First-principles data

PET-OMAD-S (machine-learned potential) run on LaPtAuAl2 (P4/nmm), (100) surface plane, d_slab = 6.6 Å finished: γ_surf = 1.17 J/m^2